Computed values

Calculations on BeZnS2 (P3m1) (-3% (0001) biaxial strain) with GGA-PBE yield an energy relative to the unstrained cell of 17.55 meV/atom and a mean in-plane stress, positive in tension of -5.553 GPa.